First-principles data

formula & case & theory & remark & result \\
\hline
Si–Si bond cleavage in SiH(SiH$_3$)F-SiH$_3$ (a cluster model of silicon) via acid hydrolysis with aqueous H$_3$O⁺ & 3 added explicit waters, c(etchant) = 1 mol/L, along the associative path & ωB97M-V/C-PCM//B3LYP-D4 & this method missed its lab check; no saddle was found, so a constrained structure stands in for it; probably too high, as the hydronium must stay beside the bond & Gibbs free energy of the first transition state (Si-O bond formation) relative to the separated reactants at 25 °C 87.8 kJ mol⁻¹ \\
aqueous Ga–Sb oxidation reaction between H$_2$O$_2$ and the Ga(OH)$_2$(H$_2$O)–SbH$_2$ molecular cluster model of GaSb & 3 additional explicit water molecules, 1 M etchant, stepwise oxidation & PBE0-D3(BJ)/SMD//B3LYP-D4 & this method missed its lab check; includes the metal's uptake of water; the metal may hold too few waters & Gibbs energy of the first transition state relative to the separated reactants (Ga-O forms, Ga-O breaks and 3 H transfers, 25 °C) 38.0 kJ/mol \\
the aqueous cleavage of the Ge-Si bond of GeH2(SiH3)-SiH3 (a cluster model of SiGe) by OH⁻ & no further explicit waters, etchant at 1 mol/L, direct path with no adduct & PBE0-D3(BJ)/SMD//B3LYP-D4 & this method missed its lab check; no saddle was found, so a constrained structure stands in for it; with so few waters the separated reactants lie too high, so the etchant seems too reactive & free energy ΔG at 25 °C of the first activated complex, in which Ge-O forms as Ge-Si breaks, taking the separated reactants as zero 71.9 kJ mol⁻¹ \\
Si-N hydrolysis step in acidic wet etching of SiCN (modeled by the SiF$_3$-NHSi(CH$_3$)$_3$ cluster) with aqueous H$_3$O⁺ & 3 added explicit waters, c(etchant) = 1 mol/L, along the associative path & ωB97M-V/C-PCM//B3LYP-D4 & this method missed its lab check; in ωB97M-V/SMD it lies below a neighboring minimum, so is no barrier from that side; probably too high, as the hydronium must stay beside the bond & Gibbs free energy of the first transition state (Si-O bond formation) relative to the separated reactants at 25 °C 57.8 kJ mol⁻¹; G(TS2) − G(separated reactants) for H transfer at 25 °C 60.5 kJ mol⁻¹ \\
the aqueous oxidation of the Ge-Si bond of Ge(SiH3)(OH)2-SiH3 (a cluster model of SiGe) by HO2⁻ & no further explicit waters, etchant at 1 mol/L, multistep oxidation & LC-ωPBE-D3(BJ)/SMD//B3LYP-D4 & this method missed its lab check; with so few waters the separated reactants lie too high, so the etchant seems too reactive & Gibbs free energy of the first transition state (Si-O bond formation) relative to the separated reactants at 25 °C 5.7 kJ mol⁻¹ \\
splitting of the germanium–oxygen bond of Ge(OH)$_3$-OSiH$_3$, a cluster mimicking the oxide formed from SiGe, by a water molecule in aqueous solution & 2 additional explicit water molecules, pure water, associative mechanism & PBE0-D3(BJ)/SMD//B3LYP-D4 & this method missed its lab check; in ωB97M-V/SMD it lies below a neighboring minimum, so is no barrier from that side & Gibbs free energy of the first transition state (Ge-O bond formation) relative to the separated reactants at 25 °C 27.2 kJ mol⁻¹; Gibbs free energy of TS2 (2 H transfers) relative to the separated reactants at 25 °C 52.9 kJ mol⁻¹; ΔG(isolated reactants → Ge–O cleavage TS4) at 25 °C 45.5 kJ mol⁻¹ \\
aqueous-phase Si–H bond breaking induced by F⁻ in the Si(SiH$_3$)$_3$–H cluster representing Si & no added explicit water, 1 mol L⁻¹ etchant, associative reaction path & ωB97M-V/C-PCM//B3LYP-D4 & this method missed its lab check; the vibrations don't confirm a saddle; with so few waters the separated reactants lie too high, so the etchant seems too reactive & Gibbs free energy of the first transition state (Si-F bond formation) relative to the separated reactants at 25 °C 6.3 kJ mol⁻¹ \\
the aqueous oxidation of the Si-Ge bond of Si(OH)2F-GeH3 (a cluster model of SiGe) by HO2⁻ & 3 further explicit waters, etchant at 1 mol/L, multistep oxidation & PBE0-D3(BJ)/SMD//B3LYP-D4 & this method missed its lab check; the vibrations don't confirm a saddle & Gibbs free energy of the first transition state (Si-O bond formation) relative to the separated reactants at 25 °C 10.1 kJ mol⁻¹ \\
HF$_2$⁻ attack on Si(SiH$_3$)$_3$–Br (molecular model of silicon after a halogen etch) in water with rupture of the Si–Br bond & 3 added explicit waters, c(etchant) = 1 mol/L, along the associative path & LC-ωPBE-D3(BJ)/SMD//B3LYP-D4 & this method missed its lab check; no saddle was found, so a constrained structure stands in for it & Gibbs free energy of the first transition state (Si-F bond formation) relative to the separated reactants at 25 °C 25.2 kJ mol⁻¹; relative free energy of TS2 at 25 °C (Si-Br cleavage, separated reactants taken as zero) -11.5 kJ mol⁻¹ \\
aqueous oxidation of the Si-Si bond of SiH(OH)-SiH2 in the ring SiH(OH)(SiH2)5 (a cluster model of amorphous silicon) by peracetic acid & 3 additional explicit water molecules, 1 M etchant, stepwise oxidation & r2SCAN-D4/SMD//B3LYP-D4 & this method missed its lab check; in ωB97M-V/SMD it lies below a neighboring minimum, so is no barrier from that side & relative Gibbs free energy of TS1 (Si-O bond forming and 2 H transfers, 25 °C, separated reactants set to zero) 51.6 kJ mol⁻¹ \\
aqueous cleavage of the Si-H bond of Si(OH)-H on an edge of a ten-atom cage cut from silicon and capped with H, as on a (100) face (a cluster model of silicon) by F⁻ with NH4⁺ & microsolvated by 3 additional H2O, c(preassociated etchant) = 1 mol/L, associative path & LC-ωPBE-D3(BJ)/SMD//B3LYP-D4 & this method missed its lab check; the vibrations don't confirm a saddle & Gibbs free energy of the first transition state (Si-F bond formation) relative to the separated reactants at 25 °C 42.5 kJ mol⁻¹ \\
the aqueous cleavage of the Si-Cl bond of Si(SiH3)3-Cl (a cluster model of silicon after a halogen's etch) by HF2⁻ & 6 further explicit waters, etchant at 1 mol/L, associative path & ωB97M-V/SMD//B3LYP-D4 & this method missed its lab check; no saddle was found, so a constrained structure stands in for it & free energy of TS1 (Si–F formation with H transfer) relative to the isolated reactants at 25 °C 44.8 kJ mol⁻¹; relative free energy of TS2 at 25 °C (Si-Cl cleavage, separated reactants taken as zero) -3.9 kJ mol⁻¹ \\